r²SCAN predicts that Cr on Si's site in Si2N2O (Cmc21) (net spin 1 μB at charge +1 and 2 μB at charge 0) (remark: such barriers missed their lab check, and real ones can be far lower) has a classical barrier to hole trapping by the defect in charge state 0, from configuration-coordinate curves of 0.00 eV and a Marcus barrier for hole capture in charge state 0 of 0.01 eV.

DD-r2SCAN predicts that the H interstitial next to a Si-on-C antisite defect in 4H-carborundum (cubic-like C lattice site (k), N↑ − N↓ = 1 at charge 0 and 0 at charge -1 (moments in μB), local-minimum but not lowest-energy structure at charge 0) (remark: one charge is never the lowest (negative U); such barriers missed their lab check, and real ones can be far lower) has an electron capture barrier E_b (classical, CCD, initial charge state q = 0) of 1.50 eV, an E_b (Marcus), electron capture, q = 0 of 1.76 eV, a classical barrier to hole trapping by the defect in charge state -1, from configuration-coordinate curves of 2.15 eV and a Marcus barrier for hole capture in charge state -1 of 1.20 eV.

DD-r2SCAN gives an In vacancy next to Si substituting for Ga in indium gallium zinc oxide (No. 10) (ordered-cation cell, In site, coordination number 6 (O), d_avg = 2.19 Å, M = 2 μB (q = +2), M = 1 μB (q = +1)) (remark: the same atoms are lower as another defect; from an extrapolated curve; such barriers missed their lab check, and real ones can be far lower) an electron capture barrier E_b (classical, CCD, initial charge state q = +2) of 0.48 eV.

HSE predicts that a Ga vacancy next to Zr substituting for Ga in monoclinic gallia (Ga sites with 4 O ligands, mean bond length 1.84 Å, and 4 O ligands, mean bond length 1.84 Å, net spin moment 1 μB when the charge is +1 and 2 μB when it is 0, metastable geometry at charge +1) (remark: it has rearranged away from the named sites; one charge is never the lowest (negative U); may be a broken-symmetry spin state; the host also self-traps holes; its two charges lie on unlike sites; from an extrapolated curve; such barriers missed their lab check, and real ones can be far lower) has a classical barrier to hole trapping by the defect in charge state 0, from configuration-coordinate curves of 0.14 eV and a Marcus barrier for hole capture in charge state 0 of 0.17 eV.